We ran r2SCAN meta-GGA on lanthanum stannate [Fd-3m] and found that its elastic constant (C11) is 278 GPa, its elastic constant (C12) is 121 GPa and its elastic constant (C44) is 90.8 GPa.

When YRhPd4 [Cmmm] is calculated with r2SCAN meta-GGA, the elastic constant (C11) is 236 GPa, the elastic constant (C12) is 128 GPa, the elastic constant (C13) is 99.3 GPa, the elastic constant (C22) is 250 GPa, the elastic constant (C23) is 104 GPa and the elastic constant (C33) is 290 GPa.

We ran r2SCAN meta-GGA on Hf4TaC5 [I4/m] and found that its elastic constant (C11) is 561 GPa, its elastic constant (C12) is 123 GPa, its elastic constant (C13) is 115 GPa, its elastic constant (C33) is 563 GPa, its elastic constant (C44) is 202 GPa and its elastic constant (C66) is 211 GPa.

When Sr3BiAs [Pmmn] is calculated with r²SCAN+rVV10, the elastic constant (C11) is 69.7 GPa, the elastic constant (C12) is 16.7 GPa, the elastic constant (C13) is 32.3 GPa, the elastic constant (C22) is 59.2 GPa, the elastic constant (C23) is 16.4 GPa and the elastic constant (C33) is 56.5 GPa.

We ran r2SCAN meta-GGA on Y2Pd3PtAl2 [P3m1] and found that its elastic constant (C11) is 183 GPa, its elastic constant (C12) is 106 GPa, its elastic constant (C13) is 81.9 GPa, its elastic constant (C33) is 159 GPa, its elastic constant (C44) is 41.4 GPa and its elastic constant (C14) is 0.5 GPa.

We ran r²SCAN+rVV10 on BiAlSe2 [C2/c] and found that its elastic constant (C11) is 212 GPa, its elastic constant (C12) is 20.9 GPa, its elastic constant (C13) is 25.9 GPa, its elastic constant (C22) is 111 GPa, its elastic constant (C23) is 40.0 GPa and its elastic constant (C33) is 111 GPa.

We ran r2SCAN meta-GGA on IrB3 [P63/mmc] and found that its elastic constant (C11) is 387 GPa, its elastic constant (C12) is 198 GPa, its elastic constant (C13) is 237 GPa, its elastic constant (C33) is 680 GPa and its elastic constant (C44) is 180 GPa.

We ran r2SCAN meta-GGA on Ba2PtAu2 [C2/m] and found that its elastic constant (C44) is 18.8 GPa, its elastic constant (C55) is 19.1 GPa, its elastic constant (C66) is 16.9 GPa, its elastic constant (C15) is -6.8 GPa, its elastic constant (C25) is -6.9 GPa and its elastic constant (C35) is -6.3 GPa.

We ran r2SCAN meta-GGA on Sc2CoPt9 [P4/mmm] and found that its elastic constant (C11) is 318 GPa, its elastic constant (C12) is 181 GPa, its elastic constant (C13) is 180 GPa, its elastic constant (C33) is 320 GPa, its elastic constant (C44) is 114 GPa and its elastic constant (C66) is 112 GPa.

When Pd2Pt2In [C2/c] is calculated with r2SCAN meta-GGA, the elastic constant (C44) is 54.2 GPa, the elastic constant (C55) is 47.1 GPa, the elastic constant (C66) is 27.9 GPa, the elastic constant (C15) is -10.9 GPa, the elastic constant (C25) is 5.9 GPa and the elastic constant (C35) is 16.8 GPa.

We ran r2SCAN meta-GGA on Ti6CoAs2 [P-62m] and found that its elastic constant (C11) is 266 GPa, its elastic constant (C12) is 107 GPa, its elastic constant (C13) is 92.1 GPa, its elastic constant (C33) is 211 GPa and its elastic constant (C44) is 103 GPa.

When C11H13CuN5O4 [P-1] is calculated with r²SCAN+rVV10, the elastic constant (C44) is 14.3 GPa, the elastic constant (C55) is 13.0 GPa, the elastic constant (C66) is 12.3 GPa, the elastic constant (C14) is 2.0 GPa, the elastic constant (C15) is 10.2 GPa and the elastic constant (C16) is 8.4 GPa.